Relaxed structures from a DFT study of an O vacancy near the interface of Al2O3 on In-terminated InP(001)

They can include metastable forms and reference structures, such as a clean host or a free molecule. Learned potentials proposed many of the starting structures, and made any amorphous part.

A periodic cell (Al58H2In56O97P48, charge -1, net moment 1 μB), relaxed in HSE06:
261
Lattice="11.8136 0 0 0 11.8136 0 0.3338 0.4991 31.6408" pbc="T T T"
In 6.469 5.684 0.043
In 0.504 0.137 0.086
O 7.854 10.81 0.09
In 9.008 3.056 0.179
In 2.758 3.303 0.234
In 11.512 6.305 0.193
In 6.072 0.043 0.412
In 8.912 9.219 0.885
In 2.933 9.118 1.01
P 4.517 4.741 1.557
P 7.412 1.775 1.698
P 10.295 4.658 1.71
P 1.532 1.721 1.824
P 1.363 7.433 1.848
P 7.316 7.483 1.777
P 10.621 10.774 1.851
P 4.555 10.664 2.04
In 5.893 3.268 3.149
In 8.956 0.308 3.204
In 11.819 3.205 3.197
In 3.061 6.081 3.215
In 8.847 6.102 3.266
In 11.843 9.12 3.314
In 2.968 0.343 3.386
In 5.971 9.002 3.362
P 4.519 1.797 4.741
P 10.348 1.789 4.733
P 1.531 4.644 4.678
P 7.366 4.652 4.727
P 10.348 7.6 4.713
P 7.484 10.587 4.677
P 4.407 7.603 4.763
P 1.533 10.576 4.774
In 5.978 0.243 6.168
In 11.822 0.267 6.178
In 2.981 3.21 6.215
In 8.863 3.218 6.219
In 5.925 6.144 6.213
In 11.869 6.141 6.165
In 8.907 9.108 6.197
In 2.981 9.113 6.257
P 7.399 7.651 7.649
P 1.489 1.729 7.654
P 7.41 1.724 7.678
P 4.443 4.688 7.678
P 10.366 4.696 7.651
P 1.484 7.629 7.676
P 4.476 10.612 7.659
P 10.363 10.601 7.655
In 2.965 0.258 9.135
In 5.927 3.215 9.145
In 11.816 3.197 9.14
In 8.889 6.184 9.124
In 5.927 9.122 9.145
In 11.819 9.122 9.143
In 8.893 0.252 9.153
In 2.972 6.163 9.15
P 4.433 1.746 10.586
P 10.346 1.734 10.631
P 1.47 4.697 10.584
P 7.402 4.721 10.586
P 4.453 7.636 10.604
P 10.338 7.659 10.608
P 1.468 10.609 10.601
P 7.407 10.592 10.601
In 2.927 9.096 12.049
In 11.804 0.242 12.136
In 5.939 0.29 12.051
In 2.95 3.229 12.052
In 8.859 3.246 12.082
In 5.954 6.195 12.109
In 11.817 6.171 12.075
In 8.848 9.11 12.109
P 4.463 10.56 13.425
P 1.48 1.783 13.522
P 7.336 1.823 13.526
P 4.434 4.708 13.509
P 10.328 4.729 13.546
P 1.463 7.641 13.544
P 7.417 7.642 13.636
P 10.277 10.587 13.589
In 3.017 0.238 14.857
In 8.809 0.358 15.008
In 11.82 3.281 15.023
In 2.975 6.167 14.997
In 5.906 9.201 15.025
In 5.815 3.239 15.066
In 8.896 6.133 15.144
In 11.703 9.012 15.054
P 1.418 10.661 16.203
P 10.352 1.774 16.425
P 4.419 1.623 16.452
P 1.621 4.625 16.471
P 4.508 7.619 16.48
P 7.2 10.845 16.471
P 7.365 4.613 16.58
P 10.348 7.547 16.709
In 2.807 9.096 17.54
In 8.843 9.432 17.726
In 6.304 6.471 17.938
In 11.88 12.075 17.92
In 2.692 2.689 17.98
In 8.862 3.041 18.026
In 0.401 6.114 18.086
In 5.996 0.612 18.278
O 1.325 7.908 18.46
O 10.323 10.812 18.466
O 7.299 8.096 18.584
O 7.804 1.478 19.059
O 4.499 3.16 19.16
H 9.657 4.077 19.166
O 2.482 10.097 19.358
O 3.432 5.898 19.678
O 8.19 10.248 19.663
O 4.409 0.514 19.77
O 0.56 4.758 19.846
O 6.09 5.732 19.946
Al 1.162 8.867 19.927
Al 4.632 4.698 19.954
Al 6.885 9.131 19.978
O 5.27 9.725 20.017
Al 1.131 3.071 20.165
Al 9.889 10.622 20.205
Al 3.863 10.681 20.323
O 11.577 9.795 20.494
Al 4.427 2.131 20.733
O 11.766 7.291 20.775
Al 8.062 1.385 20.856
O 11.499 2.428 20.972
O 6.303 2.076 21.101
Al 3.133 6.771 21.115
O 9.808 0.412 21.175
O 2.574 2.93 21.217
O 2.326 8.297 21.183
Al 0.405 5.711 21.313
O 7.151 8.081 21.439
Al 6.185 6.59 21.527
O 8.597 3.02 21.602
O 4.789 3.929 21.578
Al 10.967 8.568 21.76
O 9.479 9.668 21.753
Al 10.305 3.321 22.022
O 3.11 10.642 22.035
Al 11.331 0.938 22.141
Al 6.704 3.594 22.079
O 2.08 5.647 22.083
O 7.481 11.943 22.08
O 4.545 6.833 22.172
O 4.329 1.111 22.339
O 10.917 4.967 22.317
O 6.947 5.342 22.54
O 1.252 0.893 22.642
Al 3.054 4.083 22.559
Al 6.044 0.995 22.728
O 9.851 7.462 22.739
Al 8.38 8.528 22.727
Al 2.185 9.231 22.693
O 0.394 9.024 22.966
Al 9.007 11.333 22.984
Al 2.893 12.121 23.021
O 10.942 2.296 23.376
O 10.864 11.45 23.361
O 6.571 2.594 23.52
Al 10.26 6.033 23.646
O 1.6 3.737 23.776
O 4.12 4.737 23.854
O 2.94 8.119 23.861
O 8.468 9.915 23.942
Al 1.167 2.046 24.039
Al 3.804 6.546 23.951
O 8.861 1.008 24.125
O 7.548 7.628 24.087
Al 7.307 5.911 24.209
Al 11.86 10.272 24.169
O 8.97 5.136 24.428
O 1.863 10.386 24.386
O 2.832 1.29 24.545
O 6.19 12.162 24.521
O 11.711 6.336 24.623
Al 7.366 1.653 24.741
Al 1.173 5.089 24.892
O 5.23 6.743 24.96
Al 10.268 1.588 25.094
Al 2.434 8.97 25.324
O 12.062 1.42 25.404
Al 5.01 4.701 25.406
O 6.785 4.739 25.414
O 2.61 5.914 25.42
Al 8.14 8.888 25.351
O 10.987 9.556 25.511
O 6.325 9.519 25.635
O 9.435 7.553 25.783
Al 8.502 4.083 25.899
Al 11.365 7.752 25.901
O 10.2 3.279 25.968
Al 6.074 11.221 26.026
Al 3.716 1.464 26.079
O 4.586 3.053 26.132
Al 5.391 8.107 26.1
O 7.826 2.438 26.194
O 1.252 8.293 26.416
O 9.73 0.439 26.509
O 1.023 4.262 26.47
O 3.739 8.727 26.455
O 4.58 11.854 26.703
O 8.572 9.68 26.943
Al 10.24 10.496 26.94
Al 0.747 0.976 27.009
O 4.49 5.36 27.089
Al 11.391 3.579 27.249
Al 2.611 5.079 27.165
O 11.1 6.527 27.227
O 2.387 1.457 27.295
Al 9.337 6.616 27.264
O 6.55 7.44 27.311
O 12.069 11.179 27.273
O 8.661 5.014 27.44
O 6.929 12.055 27.394
Al 8.413 1.262 27.577
Al 2.599 8.068 27.809
Al 4.81 3.664 27.892
O 11.527 1.986 28.053
O 1.926 6.407 28.145
Al 5.543 6.324 28.341
Al 7.661 8.818 28.298
O 3.068 3.79 28.388
O 10.821 9.427 28.459
Al 5.387 12.181 28.508
O 4.88 2.078 28.592
Al 12.088 6.116 28.588
O 4.143 7.539 28.635
O 8.557 2.657 28.729
O 6.166 4.619 28.671
O 8.858 7.44 28.692
O 6.128 9.671 28.711
O 11.66 4.416 28.83
Al 0.415 10.373 28.803
Al 3.063 1.933 28.935
Al 7.89 4.235 28.918
O 2.001 9.525 28.89
O 9.199 12.105 29.039
O 3.694 11.947 29.308
Al 10.641 1.216 29.421
Al 5.183 8.553 29.631
Al 10.028 8.384 29.699
O 11.488 7.1 29.836
O 8.502 9.52 29.788
O 11.777 11.714 29.923
O 6.122 7.082 29.989
Al 3.039 10.519 29.978
Al 8.009 11.181 29.972
O 6.439 12.058 30.002
O 1.731 2.138 30.136
Al 0.563 3.476 30.181
O 8.127 4.806 30.632
O 10.893 2.483 30.727
O 4.179 9.399 30.748
H 4.266 2.988 30.87
O 1.281 4.718 31.202
O 2.13 10.872 31.431
O 10.383 8.428 31.453

A periodic cell (Al58H2In56O97P48, charge -2), relaxed in HSE06:
261
Lattice="11.8136 0 0 0 11.8136 0 0.3338 0.4991 31.6408" pbc="T T T"
In 6.47 5.682 0.043
In 0.505 0.137 0.088
O 7.848 10.806 0.089
In 9.011 3.055 0.177
In 2.759 3.302 0.233
In 11.514 6.305 0.194
In 6.071 0.046 0.411
In 8.912 9.219 0.883
In 2.936 9.121 1.012
P 4.515 4.744 1.554
P 7.412 1.778 1.695
P 10.294 4.659 1.708
P 1.531 1.723 1.824
P 1.364 7.436 1.845
P 7.315 7.484 1.774
P 10.619 10.777 1.848
P 4.555 10.669 2.04
In 5.893 3.273 3.149
In 8.956 0.312 3.204
In 11.819 3.209 3.199
In 3.061 6.085 3.215
In 8.846 6.106 3.266
In 11.842 9.125 3.314
In 2.967 0.347 3.389
In 5.972 9.007 3.363
P 4.519 1.804 4.738
P 10.345 1.795 4.731
P 1.53 4.651 4.673
P 7.364 4.658 4.724
P 10.347 7.605 4.708
P 7.483 10.594 4.673
P 4.405 7.609 4.76
P 1.531 10.581 4.772
In 5.978 0.251 6.17
In 11.821 0.275 6.181
In 2.981 3.219 6.215
In 8.862 3.225 6.223
In 11.868 6.149 6.168
In 5.924 6.152 6.216
In 8.906 9.115 6.197
In 2.979 9.12 6.261
P 1.486 1.741 7.646
P 10.364 4.706 7.647
P 7.397 7.662 7.644
P 10.36 10.609 7.65
P 7.407 1.732 7.676
P 4.44 4.698 7.674
P 1.482 7.637 7.673
P 4.474 10.622 7.654
In 2.963 0.273 9.137
In 11.816 3.208 9.145
In 8.889 6.196 9.128
In 5.927 9.136 9.148
In 11.816 9.133 9.148
In 8.891 0.261 9.159
In 5.922 3.224 9.151
In 2.969 6.172 9.157
P 10.346 1.743 10.624
P 4.43 1.757 10.585
P 1.467 4.707 10.583
P 7.4 4.733 10.577
P 4.45 7.652 10.596
P 10.335 7.671 10.606
P 1.462 10.628 10.59
P 7.404 10.604 10.601
In 2.924 9.119 12.046
In 5.938 0.305 12.065
In 11.801 0.254 12.149
In 2.94 3.234 12.064
In 8.855 3.256 12.082
In 5.953 6.211 12.108
In 11.818 6.187 12.088
In 8.851 9.129 12.12
P 4.454 10.579 13.426
P 1.474 1.789 13.528
P 7.343 1.833 13.526
P 4.431 4.726 13.495
P 10.327 4.731 13.534
P 1.452 7.683 13.532
P 7.412 7.656 13.63
P 10.272 10.607 13.593
In 2.982 12.031 14.89
In 8.837 0.4 15.044
In 11.775 3.256 15.047
In 2.966 6.202 14.969
In 5.899 9.219 15.028
In 5.817 3.256 15.056
In 8.9 6.139 15.136
In 11.719 9.067 15.089
P 1.365 10.731 16.281
P 4.412 1.652 16.431
P 1.61 4.657 16.412
P 10.417 1.709 16.492
P 4.503 7.629 16.476
P 7.191 10.867 16.463
P 7.369 4.623 16.571
P 10.339 7.555 16.693
In 2.771 9.108 17.504
In 8.82 9.444 17.728
In 6.309 6.482 17.932
In 2.723 2.782 17.969
In 8.896 3.03 17.994
In 0.389 6.103 18.059
In 5.99 0.665 18.259
In 11.971 12.09 18.343
O 1.328 7.885 18.462
O 10.311 10.716 18.479
O 7.298 8.104 18.601
O 7.802 1.494 19.058
O 4.58 3.145 19.16
H 9.616 4.102 19.156
O 2.486 10.069 19.359
O 3.46 5.873 19.672
O 8.137 10.287 19.698
O 4.422 0.495 19.774
O 0.557 4.741 19.826
O 6.115 5.732 19.949
Al 1.166 8.852 19.922
Al 4.671 4.684 19.952
Al 6.87 9.135 19.996
Al 1.145 3.035 20.116
O 5.242 9.67 20.064
Al 9.863 10.594 20.204
Al 3.859 10.663 20.32
O 11.589 9.776 20.519
Al 4.43 2.117 20.724
O 11.761 7.267 20.786
Al 8.061 1.372 20.85
O 11.509 2.447 20.99
O 6.307 2.062 21.114
Al 3.141 6.753 21.099
O 9.797 0.399 21.185
O 2.59 2.909 21.206
O 2.323 8.272 21.185
Al 0.409 5.683 21.295
Al 6.192 6.585 21.527
O 7.156 8.073 21.454
O 8.599 3.01 21.615
O 4.801 3.924 21.583
Al 10.975 8.55 21.764
O 9.48 9.647 21.752
Al 10.311 3.312 22.026
O 3.101 10.631 22.039
Al 11.345 0.926 22.106
Al 6.715 3.585 22.079
O 2.088 5.628 22.07
O 7.483 11.941 22.096
O 4.547 6.823 22.17
O 4.331 1.101 22.343
O 10.924 4.956 22.324
Al 3.061 4.069 22.542
O 6.954 5.337 22.546
O 1.254 0.883 22.642
Al 6.046 0.995 22.727
Al 8.384 8.521 22.731
Al 2.182 9.214 22.686
O 9.852 7.453 22.754
O 0.395 9 22.985
Al 9.015 11.332 22.976
Al 2.893 12.115 23.015
O 10.951 2.281 23.382
O 10.871 11.445 23.356
O 6.572 2.595 23.529
Al 10.271 6.02 23.643
O 1.604 3.728 23.774
O 4.116 4.73 23.852
Al 3.808 6.539 23.933
O 2.942 8.111 23.863
O 8.476 9.912 23.945
Al 1.155 2.04 24.026
O 8.865 1.001 24.134
O 7.547 7.625 24.1
Al 7.32 5.906 24.208
Al 11.862 10.266 24.166
O 8.979 5.132 24.437
O 1.86 10.379 24.397
O 2.83 1.282 24.545
O 6.189 12.163 24.531
O 11.714 6.326 24.632
Al 7.37 1.649 24.741
Al 1.179 5.079 24.888
O 5.223 6.737 24.962
Al 10.277 1.58 25.085
Al 2.433 8.962 25.322
O 12.068 1.419 25.41
Al 5.01 4.705 25.401
O 6.787 4.742 25.419
O 2.612 5.904 25.426
Al 8.145 8.888 25.351
O 10.991 9.553 25.516
O 6.326 9.519 25.64
O 9.438 7.555 25.791
Al 8.504 4.078 25.901
Al 11.367 7.747 25.899
O 10.198 3.27 25.973
Al 6.076 11.222 26.029
Al 3.716 1.462 26.071
O 4.585 3.054 26.134
Al 5.391 8.103 26.092
O 7.822 2.435 26.199
O 1.255 8.286 26.421
O 9.736 0.436 26.515
O 1.023 4.257 26.472
O 3.74 8.723 26.456
O 4.583 11.857 26.711
O 8.573 9.679 26.947
Al 10.244 10.493 26.939
Al 0.753 0.972 27.009
O 4.492 5.359 27.092
Al 11.393 3.572 27.247
Al 2.611 5.077 27.161
O 11.102 6.524 27.23
O 2.392 1.455 27.297
Al 9.34 6.613 27.265
O 6.547 7.441 27.314
O 12.074 11.176 27.278
O 8.663 5.01 27.443
O 6.932 12.05 27.401
Al 8.416 1.26 27.576
Al 2.6 8.064 27.806
Al 4.811 3.664 27.889
O 11.534 1.982 28.058
O 1.929 6.402 28.15
Al 5.541 6.322 28.34
Al 7.662 8.815 28.297
O 3.069 3.789 28.39
O 10.823 9.424 28.463
Al 5.387 12.185 28.507
O 4.883 2.082 28.599
Al 12.09 6.111 28.588
O 4.142 7.538 28.64
O 8.559 2.655 28.734
O 6.167 4.618 28.673
O 8.858 7.436 28.694
O 6.133 9.67 28.72
O 11.659 4.412 28.83
Al 0.417 10.37 28.805
Al 3.066 1.934 28.934
Al 7.891 4.233 28.917
O 2.004 9.522 28.894
O 9.199 12.104 29.045
O 3.696 11.947 29.31
Al 10.644 1.211 29.422
Al 5.184 8.55 29.633
Al 10.029 8.381 29.699
O 11.487 7.093 29.838
O 8.504 9.517 29.79
O 11.779 11.71 29.927
O 6.122 7.08 29.991
Al 3.041 10.518 29.979
Al 8.005 11.177 29.969
O 6.438 12.059 30.003
O 1.736 2.137 30.138
Al 0.566 3.473 30.178
O 8.129 4.805 30.631
O 10.897 2.479 30.729
O 4.181 9.399 30.75
H 4.27 2.985 30.874
O 1.282 4.715 31.2
O 2.133 10.873 31.432
O 10.386 8.429 31.452

A periodic cell (Al58H2In56O98P48), relaxed in r2SCAN:
262
Lattice="11.8136 0 0 0 11.8136 0 0.3338 0.4991 31.6408" pbc="T T T"
In 6.495 5.718 0.026
In 0.523 0.143 0.095
O 7.906 10.851 0.115
In 9.019 3.06 0.174
In 2.786 3.31 0.224
In 11.518 6.318 0.191
In 6.083 0.058 0.418
In 8.945 9.245 0.935
In 2.96 9.111 1.036
P 4.536 4.77 1.54
P 7.423 1.794 1.703
P 10.307 4.668 1.71
P 1.56 1.738 1.831
P 7.33 7.506 1.779
P 1.372 7.431 1.855
P 10.66 10.804 1.875
P 4.575 10.676 2.048
In 5.91 3.3 3.145
In 8.978 0.336 3.211
In 11.846 3.227 3.197
In 3.084 6.09 3.219
In 8.866 6.12 3.266
In 0.065 9.136 3.328
In 2.995 0.364 3.396
In 5.996 9.022 3.377
P 10.377 1.815 4.746
P 1.56 4.656 4.693
P 7.39 4.671 4.737
P 10.374 7.615 4.722
P 7.516 10.607 4.69
P 4.554 1.817 4.751
P 4.43 7.617 4.776
P 1.568 10.595 4.792
In 6.015 0.266 6.18
In 11.856 0.293 6.185
In 3.018 3.227 6.226
In 8.896 3.245 6.231
In 0.09 6.164 6.174
In 5.957 6.166 6.224
In 8.943 9.13 6.208
In 3.019 9.136 6.273
P 1.529 1.748 7.677
P 7.449 1.746 7.699
P 4.48 4.707 7.697
P 10.403 4.721 7.673
P 1.522 7.652 7.694
P 7.436 7.672 7.667
P 4.519 10.632 7.685
P 10.403 10.625 7.671
In 8.932 6.213 9.141
In 3.008 0.278 9.156
In 8.94 0.279 9.167
In 5.969 3.239 9.16
In 11.865 3.229 9.154
In 3.014 6.188 9.16
In 5.971 9.14 9.167
In 11.864 9.154 9.155
P 4.475 1.774 10.615
P 1.511 4.737 10.614
P 7.446 4.746 10.611
P 4.501 7.644 10.635
P 10.389 7.689 10.631
P 1.516 10.627 10.639
P 7.461 10.61 10.623
P 10.403 1.759 10.653
In 5.993 0.312 12.055
In 2.999 3.273 12.067
In 8.931 3.29 12.088
In 5.998 6.203 12.146
In 11.87 6.221 12.105
In 2.976 9.101 12.07
In 8.905 9.135 12.129
In 11.857 0.274 12.161
P 4.52 10.572 13.433
P 7.415 1.845 13.519
P 1.519 1.844 13.556
P 4.481 4.713 13.576
P 10.376 4.786 13.583
P 1.522 7.666 13.618
P 10.342 10.605 13.626
P 7.486 7.649 13.659
In 3.091 0.296 14.822
In 8.87 0.391 15.006
In 5.983 9.213 15.013
In 5.907 3.219 15.08
In 11.868 3.357 15.055
In 3.024 6.171 15.066
In 11.762 9.046 15.116
In 8.955 6.174 15.209
P 1.489 10.757 16.225
P 10.345 1.881 16.44
P 4.626 1.484 16.451
P 4.584 7.649 16.494
P 7.297 10.836 16.461
P 7.414 4.625 16.619
P 1.586 4.723 16.602
P 10.437 7.572 16.794
In 2.918 9.171 17.504
In 2.931 2.82 17.659
In 8.963 9.477 17.725
In 11.905 0.404 17.773
In 6.372 6.498 17.953
In 8.837 3.051 18.125
In 0.427 6.22 18.383
O 1.387 8.052 18.434
In 6.1 0.312 18.453
O 10.434 10.998 18.543
O 7.371 8.136 18.586
O 1.325 1.903 18.76
O 7.822 1.438 19.118
O 4.347 3.263 19.137
H 9.632 4.057 19.29
O 2.584 10.224 19.33
O 8.231 10.346 19.599
O 3.314 5.972 19.663
O 4.37 0.625 19.764
O 0.584 4.602 19.892
Al 4.534 4.787 19.942
O 6.013 5.789 19.94
Al 1.293 9.074 19.854
O 5.419 10.029 19.852
Al 6.957 9.191 19.951
Al 1.036 2.89 20.2
Al 9.926 10.638 20.239
Al 3.911 10.81 20.341
O 11.64 9.774 20.479
Al 4.353 2.194 20.722
O 11.695 7.095 20.654
Al 8.002 1.399 20.906
O 11.394 2.341 21.032
O 6.245 2.123 21.103
Al 3.043 6.792 21.139
O 2.523 2.89 21.2
O 2.268 8.335 21.156
O 9.739 0.355 21.297
Al 0.376 5.574 21.343
O 7.082 8.134 21.414
O 4.709 3.967 21.545
Al 6.134 6.628 21.534
O 9.497 9.488 21.585
O 8.54 3.01 21.662
Al 10.986 8.444 21.66
O 3.131 10.632 22.032
Al 10.245 3.275 22.093
Al 6.65 3.619 22.098
O 2.041 5.633 22.109
O 7.396 11.956 22.105
Al 11.288 0.905 22.222
O 4.485 6.844 22.156
O 4.268 1.134 22.342
O 10.895 4.895 22.371
O 6.887 5.366 22.537
Al 3.012 4.056 22.553
O 1.219 0.864 22.674
O 9.858 7.39 22.709
Al 8.408 8.494 22.668
Al 2.148 9.23 22.698
Al 5.97 1.025 22.761
O 0.35 8.96 22.927
Al 8.935 11.42 23.045
Al 2.866 12.097 23.044
O 10.896 2.261 23.44
O 10.805 11.419 23.413
O 6.492 2.621 23.546
Al 10.227 5.995 23.675
O 1.58 3.704 23.777
O 4.1 4.703 23.849
O 2.905 8.094 23.845
O 8.49 9.902 23.864
Al 3.779 6.52 23.965
O 7.558 7.628 24.038
Al 1.163 2.016 24.087
Al 11.8 10.197 24.146
O 8.787 1.047 24.168
Al 7.234 5.928 24.226
O 1.818 10.346 24.344
O 8.915 5.113 24.427
O 6.128 12.178 24.542
O 2.814 1.244 24.577
O 11.692 6.303 24.635
Al 7.282 1.69 24.792
Al 1.157 5.065 24.901
O 5.251 6.743 24.908
Al 10.24 1.585 25.137
Al 2.413 8.945 25.318
Al 8.144 8.882 25.304
O 12.044 1.413 25.443
Al 4.988 4.616 25.399
O 6.751 4.719 25.422
O 2.597 5.902 25.413
O 10.957 9.514 25.515
O 6.326 9.505 25.58
O 9.413 7.521 25.765
Al 8.474 4.083 25.911
Al 11.348 7.718 25.907
O 10.174 3.275 25.994
Al 6.061 11.191 26.033
Al 3.71 1.401 26.108
O 4.589 2.986 26.134
Al 5.388 8.1 26.069
O 7.785 2.45 26.243
O 1.234 8.272 26.417
O 3.729 8.695 26.436
O 9.709 0.426 26.515
O 1.023 4.228 26.477
O 4.555 11.779 26.724
O 8.55 9.67 26.912
Al 10.224 10.479 26.945
Al 0.741 0.946 27.037
O 4.481 5.318 27.063
Al 2.605 5.048 27.18
O 11.077 6.501 27.232
O 2.383 1.422 27.322
Al 11.383 3.558 27.265
Al 9.31 6.607 27.265
O 6.536 7.422 27.28
O 12.059 11.144 27.27
O 8.632 5.007 27.45
O 6.921 12.036 27.388
Al 8.395 1.251 27.602
Al 2.586 8.041 27.809
Al 4.816 3.621 27.902
O 11.519 1.964 28.07
O 1.907 6.381 28.144
Al 5.536 6.303 28.321
Al 7.624 8.822 28.275
O 3.075 3.759 28.401
O 10.786 9.417 28.463
Al 5.382 12.105 28.525
O 4.887 2.024 28.587
Al 12.067 6.102 28.599
O 4.128 7.501 28.628
O 6.054 9.672 28.631
O 6.152 4.6 28.68
O 8.828 7.445 28.681
O 8.547 2.642 28.766
O 11.652 4.399 28.843
Al 0.399 10.342 28.81
Al 7.881 4.227 28.931
O 1.988 9.49 28.898
Al 3.072 1.894 28.959
O 9.209 12.088 29.042
O 3.684 11.915 29.336
Al 10.649 1.198 29.446
Al 5.164 8.543 29.608
Al 9.988 8.381 29.706
O 11.453 7.094 29.833
O 8.442 9.513 29.782
O 11.787 11.692 29.927
O 6.146 7.097 29.951
Al 3.019 10.485 29.998
Al 8.039 11.186 30.009
O 6.447 12.011 30.011
O 1.741 2.128 30.157
Al 0.573 3.472 30.195
O 8.146 4.828 30.624
O 10.914 2.465 30.748
O 4.178 9.374 30.752
H 4.298 2.959 30.881
O 1.296 4.729 31.194
O 10.378 8.456 31.451
O 2.121 10.844 31.456
